First-principles data

Task: estimate the PBEsol result for tetragonal Pt3CuAl2 (space group P4/mmm, No. 123).
Answer: calculated energy band gap 0.00 eV

Q: What does MACE-MPA-0 (machine-learned potential) give for orthorhombic NiAu5Cu6 (space group Cmmm, No. 65)?
A: The arithmetic mean of the Voigt and Reuss shear moduli is 40.28 GPa, the VRH-averaged elastic modulus E is 110.1 GPa, the Poisson's ratio νH in the Hill approximation is 0.367, the isotropic aggregate VP is 3.752 km/s, the transverse acoustic velocity vT in polycrystalline form is 1.722 km/s and the Debye temperature from elastic wave velocities is 236.8 K.

Task: estimate the B3PW91 result for In2GaAlN4 (space group P-42m).
Answer: calculated widest band gap in the vicinity of the Fermi level 2.229 eV and calculated HOMO-LUMO energy gap ΔEHL 2.229 eV

Task: estimate the PBEsol result for the (100) facet of tetragonal W2Mo (space group I4/mmm, No. 139) (11.0 Å thick film).
Answer: specific surface energy 4.11 J m-2

Task: estimate the HSEsol result for tetragonal BeCN2 (space group I-42d, No. 122).
Answer: calculated direct gap Eg,dir 5.859 eV

Task: estimate the r²SCAN result for a substitutional iridium impurity at the cobalt site (next to 8 Si) in tetragonal MoCo3Si5 (space group I-4m2, No. 119) (1/12 substitution).
Answer: density of states within about 0.4 eV of the Fermi energy 0.264 states/eV per atom

Q: What does HISS give for As substituting for Si (site 3 of 3) in 5H-CaAlSi (space group P-6m2) (1 in 20)?
A: The density of states within about 0.4 eV of the Fermi energy is 0.221 states/eV per atom.

Q: What does HSE06 give for the (100) surface of Cd2Hg2ZnTe5 (space group I-4m2) (9.1 Å film)?
A: The average nearest-neighbor distance is 2.736 Å, the slab thickness between the outermost nuclei is 7.535 Å and the smallest interatomic separation is 2.619 Å.

Task: estimate the LDA result for the (100) surface of YNiP2 (space group I-4m2) (9.4 Å film).
Answer: density of states within about 0.2 eV of the Fermi energy 0.483 states/eV per atom

Task: estimate the r²SCAN result for the (110) surface of BaPdGa (space group P213) (9.6 Å film).
Answer: average nearest-neighbor distance 2.666 Å, slab thickness between the outermost nuclei 8.925 Å and smallest interatomic separation 2.407 Å

Task: estimate the optPBE-vdW result for the (10-11) facet of rhombohedral BaMg2Ag2Ga2 (space group R-3m, No. 166) (11.6 Å thick film).
Answer: calculated energy band gap 0.00 eV

Q: What does HSE06 give for trigonal Pd2SnSe3 (space group P-3, No. 147)?
A: The density of states within about 0.4 eV of the Fermi energy is 0.437 states/eV per atom.

Task: estimate the PET-OMAD-S (machine-learned potential) result for LaYAgAl (space group F-43m) (remark: without LO-TO splitting).
Answer: maximum zone-center phonon frequency (no LO-TO splitting) 209 cm⁻¹

Q: What does PBEsol give for a substitutional nitrogen impurity at the oxygen site (next to 1 Be) in monoclinic K2BeO2 (space group P21/c, No. 14) (1/16 substitution)?
A: The cell length a is 7.049 Å, the lattice parameter b is 5.759 Å, the lattice constant c is 10.48 Å, the ⟨dNN⟩ at the dopant site is 1.591 Å and the per-atom volume change ΔV/V0 is 0.987 %.

Task: estimate the EV93 result for the (110) facet of monoclinic ordered PbS0.6Se0.4 (space group C2/m, No. 12) (8.0 Å thick film).
Answer: CBM depth below vacuum 2.98 eV

Q: What does r²SCAN give for the (100) surface of K2TiF5 (space group Immm) (8.0 Å film)?
A: The magnetic moment is 0.12 μ_B/atom.